Simulation summary

Cd1 Mg2 O3 (No. 47)
functional: DFT-HSE06
computed band gap: 2.69 eV